Calculated properties

[TM] CdHg3S2Te2 in Amm2: volume = 30 Å³/atom
[HISS+SOC] KBrF6(11-20) surface in R-3m, d_slab = 3.8 Å: electron affinity = 3.8 eV
[LDA] CeOs2Si2(100) surface in I4/mmm, d_slab = 4.2 Å (remark: doubtful): density of states within about 0.2 eV of the Fermi level = 0.875 states/eV per atom
[PBEsol] NdPtIn(10-10) surface in P-62m, d_slab = 6.5 Å: mean distance to the nearest neighbour = 2.809 Å, distance between the film's outermost nuclei = 5.131 Å, shortest distance between two atoms = 2.727 Å
[LDA] ordered GeS0.5Te0.5(010) surface in P2_1/m, d_slab = 4.0 Å: electron affinity = 4.3 eV
[SevenNet-0 (machine-learned potential)] AgCu6 in I4/mmm, In-on-Ag substitution (In_Ag), 1 of 5 replaced: substitution energy = 0.0 eV
[PET-MAD-S 1.6 (machine-learned potential)] SrMgPt2Zn in I-4m2: volume = 21 Å³/atom
[r²SCAN] InSn3(100) surface in I4/mmm, d_slab = 4.7 Å: surface energy = 0.3 J/m2